At the r2SCAN ΔSCF on r2SCAN+rVV10 geometries level, a C atom (bonded to H, O and 2 C) of intact adsorbed AlMe2(OiPr) on α-cristobalite SiO2(101) slab with single (Q3) silanols at a coverage of 4.9 nm⁻² (adsorbed at a surface density of 0.61 × 10¹⁴ per cm²) (remark: its lab check passed, but had no case like this) shows a core-level C 1s binding energy (from the vacuum level of the adsorbate-free surface, calibrated to one measured line) of 291.79 eV. According to HSE, near-interface N vacancy in Al2O3/GaN(0001) (6.1 Å into GaN from interface 2, N-face GaN (000-1) / Al2O3, 4-fold Ga coordination) (remark: one site in one model; a metastable level; this method missed its lab check; includes rebonding) has a vertical level above valence band of GaN (charge +2 to +1) of 1.73 eV, a relaxation energy after the vertical transition (charge +2 to +1) of 1.20 eV, a vertical level above valence band of GaN (charge +1 to +2) of -0.42 eV, a relaxation energy after the vertical transition (charge +1 to +2) of 0.96 eV and a mass-weighted displacement ΔQ between the charge states (+2/+1) of 6.5 amu^½ Å.